Q: What does r²SCAN+D4 give for actinium chloride (AcCl3) (space group P63/m)?
A: The electron effective mass m* is 0.84 mₑ.